{"formula": "TaC", "sg": "Fm-3m", "case": "interstitial Pd", "xc": "RPBE on r2SCAN geometries", "remark": "not checked against measurements; it pushes an atom of C off its site", "E_sol(Pd) vs. bulk Pd [eV]": 8.29}
{"formula": "As on Ga's site in free-standing monolayer GaS", "xc": "DFT-HSE06", "remark": "a lower bound, as the guest's own compounds aren't counted; not checked against measurements", "zero-charge defect formation energy, gallium-rich growth conditions, solid As as reference phase [eV]": 2.76, "zero-charge defect formation energy, sulfur-rich growth conditions, solid As as reference phase [eV]": 1.21}
{"formula": "amorphous In-Ga-Zn-O (In:Ga:Zn = 2:1:3)", "case": "In atom (bonded to 5 O at 2.03 to 2.23 Å), defect-free, quenched sample 6", "xc": "HSE06 on r2SCAN geometries", "remark": "such values missed their lab check, which had only other elements; a learned potential made the glass", "C_Q(¹¹⁵In) [MHz]": -178}
{"formula": "adsorbed O atom on CO-precovered Ir(111), CO precoverage 7.8 × 10¹⁴ cm⁻²", "case": "1.03 nm² cell", "xc": "rev-vdW-DF2", "remark": "this method missed its lab check on clean surfaces", "formation energy ΔE_f with respect to gaseous H2O and H2 [eV]": 0.69, "weakening of adsorption relative to the clean surface (positive if weaker) [eV]": 0.25}
{"formula": "monoclinic ZrO2 (P21/c) alloyed with Ca and Nb at 6.25% and 12.5% of the metal sites, respectively", "case": "stress-free, one quasi-random Zr26Nb4Ca2O64 cell", "xc": "DFT-HSE06", "remark": "not checked against measurements", "calculated bandgap energy (counting any defect levels) [eV]": 4.65}
{"formula": "Mg on 1L 1T-SnS2 (one adsorbed atom)", "xc": "r2SCAN+rVV10", "nearest S neighbor distance at the minimum-energy binding site [Å]": 2.41, "elevation above the unadsorbed surface's outermost atom at the energetically lowest site [Å]": 0.51, "q_Bader at the most stable adsorption site [e]": 1.66, "absolute Hirshfeld spin moment of the adatom at its most stable site [μB]": 0.00}
{"formula": "C", "sg": "Fd-3m, #227", "case": "Al–Al defect pair (Al_C–Al_C), charge +1, spin 1/2, about Cs symmetry, nucleus: C with 3 C at 1.50 to 1.53 Å and 1 Al at 1.86 Å, 2.8 Å from the atom with the most spin, mean of 2 alike", "xc": "r2SCAN on HSE06 geometries", "remark": "in a test radical the isotropic part was over 25% off the all-electron value", "¹³C isotropic hyperfine parameter a_iso [MHz]": 15.9, "¹³C anisotropic hyperfine parameter b (A∥ = a + 2b) [MHz]": 8.28}
{"formula": "amorphous In-Ga-Zn-O (In:Ga:Zn = 1:2:1)", "case": "Zn atom (bonded to 4 O at 1.89 to 2.09 Å), defect-free, quenched sample 7", "xc": "HSE06 on r2SCAN geometries", "remark": "such values missed their lab check; a learned potential made the glass", "C_Q (e²qQ/h) of ⁶⁷Zn [MHz]": -28.6}